Simulation summary

crystal  space group  case  theory  electron affinity [eV]
lead bromide  P42/mnm  (1 0 0) face, film thickness 17.6 Å  PBEsol  4.07
PdCs2I6  I4/mmm  (1 0 0) face, film thickness 8.9 Å  r2SCAN  5.06